Calculated properties

Q: What does RPBE//rev-vdW-DF2 give for atomic N adsorbed on Ru(0001) precovered with 1.3 dmpd per nm² (1.59 nm² cell, dmpd: 2,4-dimethylpentadienyl) (remark: the same calculation in rev-vdW-DF2 missed its lab check on clean surfaces; the clean surface's cell may differ in width)?
A: The E_ads − E_ads(clean surface), positive if weaker is -0.02 eV.